Computed values

hexagonal TaCo₃ intermetallic in P6₃/mmc, No. 194 was studied in BEEF-vdW, where its heat of formation equals -0.2 eV per atom.
CrAs2 in C2/m was studied in DFT (PBEsol), where its heat of formation equals -0.2 eV per atom.
rhombohedral Hf₃Zr₃PtCu intermetallic in R3, No. 146 was studied in DFT-LDA (remark: doubtful: it includes the strain energy of another functional's geometry), where its heat of formation equals -0.3 eV per atom.
Within r2SCAN meta-GGA, NiTiO3 in R32 (R32 order with 12% unlike pairs) is found to have a heat of formation of -2.4 eV per atom. In experiments on NiTiO3 (R-3), the formation enthalpy is -287.35 kcal/mol (298 K).